Calculated properties

formula & system & functional & remark & adiabatic electron affinity E$_{ea}$ [eV] \\
\hline
gaseous SeF4 & name: selenium tetrafluoride & r2SCAN-D4//ωB97X-D3(BJ) & this method's mean absolute error is over its lab check's limit & 2.41 \\